1. trigonal Zr$_{3}$MnSe$_{7}$ [P-3]: r2SCAN+rVV10 crystal density 5.44 g cm⁻³, energy relative to competing phases 16 meV per atom, cohesive energy E$_{c}$ 5.10 eV atom⁻¹
2. hexagonal Nb$_{4}$TiS$_{9}$ [P6$_{3}$/mmc]: LDA crystal density 4.69 g cm⁻³, energy relative to competing phases 86 meV per atom, electronic DOS g(E$_{F}$) 0.58 per eV per atom
3. orthorhombic ThBe$_{4}$N$_{4}$ [Cmmm]: r²SCAN crystal density 6.24 g cm⁻³, cohesive energy E$_{c}$ 5.81 eV atom⁻¹
4. monoclinic Al$_{11}$Ti$_{5}$ [C2/m]: r²SCAN crystal density 3.54 g cm⁻³, energy relative to competing phases 46 meV per atom, cohesive energy E$_{c}$ 4.35 eV atom⁻¹, electronic DOS g(E$_{F}$) 0.50 per eV per atom
5. KGaAs4 [Pnma]: r²SCAN crystal density 4.38 g cm⁻³, energy relative to competing phases 8 meV per atom, cohesive energy E$_{c}$ 2.94 eV atom⁻¹
6. Mn2ZrTe4 [P21/m]: r2SCAN+rVV10 crystal density 6.44 g cm⁻³, energy relative to competing phases 57 meV per atom, cohesive energy E$_{c}$ 3.99 eV atom⁻¹, electronic DOS g(E$_{F}$) 0.38 per eV per atom
7. trigonal PbHf$_{2}$B$_{3}$ [P-3m1]: r²SCAN crystal density 11.69 g cm⁻³, energy relative to competing phases 62 meV per atom, cohesive energy E$_{c}$ 6.46 eV atom⁻¹, electronic DOS g(E$_{F}$) 0.28 per eV per atom
8. trigonal Fe$_{10}$Ca$_{2}$O$_{17}$ [P321]: r2SCAN+U crystal density 4.69 g cm⁻³, energy relative to competing phases 58 meV per atom